Formula & Space group & Case & Functional & Remark & Result \\
\hline
Rh$_{3}$Sn$_{4}$ & R$\bar{3}$m & - & r2SCAN & - & density of states within about 0.2 eV of the Fermi level 0.412 states/eV per atom \\
Mn$_{2}$Co$_{4}$Ga$_{2}$C & - & slab cut parallel to the (101) plane, about 8 Å thick (on the ordered crystal's own axes), with Ni for the outermost Co & PBEsol & - & density of states within about 0.2 eV of the Fermi level 0.492 states/eV per atom; spin polarisation near the Fermi level 4.40 %; largest spin moment on one atom 2.996 μB \\
(001) BaNiSb surface & P2$_{1}$3 & 10.2 Å film & PBEsol & - & density of states within about 0.2 eV of the Fermi level 0.651 states/eV per atom \\
(110) Cu$_{4}$Al surface & I4/m & 12.2 Å film & PBEsol & - & density of states within about 0.2 eV of the Fermi level 0.320 states/eV per atom \\
V2MoFe & Fm-3m & (110) surface, 8.3 Å film & mTASK & - & density of states within about 0.2 eV of the Fermi level 0.738 states/eV per atom \\
(100) Ir$_{2}$PdSi$_{2}$ surface & P4/mbm & 17.5 Å film & HSEsol+SOC & - & density of states within about 0.2 eV of the Fermi level 0.321 states/eV per atom \\
(0001) Pt$_{2}$Ga$_{2}$Al surface & P$\bar{3}$m1 & 10.3 Å film & r2SCAN & - & density of states within about 0.2 eV of the Fermi level 0.187 states/eV per atom \\
V2TaNbO8 & Immm & (001) surface, 10.0 Å film & PBEsol & - & density of states within about 0.2 eV of the Fermi level 0.487 states/eV per atom; spin polarisation near the Fermi level 91.02 %; largest spin moment on one atom 1.406 μB \\
(10$\bar{1}$0) SrScPt$_{2}$Ga$_{2}$ surface & P$\bar{3}$m1 & 11.4 Å film & r2SCAN & - & density of states within about 0.2 eV of the Fermi level 0.643 states/eV per atom \\
beta-TcCl$_{3}$ & - & freestanding sheet, 2 layers & r2SCAN+D3(BJ) & - & density of states within about 0.2 eV of the Fermi level 0.790 states/eV per atom \\
TiIrAl$_{2}$ & - & slab cut parallel to the (100) plane, about 8 Å thick, with Si for the outermost Al & HSE06 & - & density of states within about 0.2 eV of the Fermi level 0.506 states/eV per atom \\
(001) Pd$_{6}$CuGa$_{5}$ surface & P2/m & 6.1 Å film & r2SCAN & - & density of states within about 0.2 eV of the Fermi level 0.451 states/eV per atom \\
YbPb & P4/mmm & (110) surface, 10.0 Å film & HISS & doubtful & density of states within about 0.2 eV of the Fermi level 0.486 states/eV per atom \\
(110) YSc$_{2}$Ni$_{3}$ surface & P4/mmm & 9.0 Å film & optPBE-vdW & - & density of states within about 0.2 eV of the Fermi level 0.704 states/eV per atom \\
Sr$_{2}$Cu & I4/mmm & - & mBEEF & - & density of states within about 0.2 eV of the Fermi level 1.000 states/eV per atom; mean Fermi velocity 3.912 10⁵ m/s \\
Y2RuIn3 & P63/mmc & (10-10) surface, 15.0 Å film & TASK & - & density of states within about 0.2 eV of the Fermi level 0.550 states/eV per atom \\